rock-salt ScBi [Fm-3m]
functional: PET-OMAD-S (machine-learned potential)
remark: without LO-TO splitting
highest Γ-point phonon frequency: 194 cm⁻¹

tetragonal Ta₂AgAl₅ [P4/mmm, tetragonal]
functional: r2SCAN
E_f: -0.11 eV atom⁻¹

tetragonal MgAl₂GeN₄ [I4̄, tetragonal]
functional: vdW-DF-cx
volume per atom: 11.3 A^3/atom

LiCdAs [F-43m], on the lattice of LiZnAs
functional: PBEsol
conduction-band effective mass: 0.05 m_e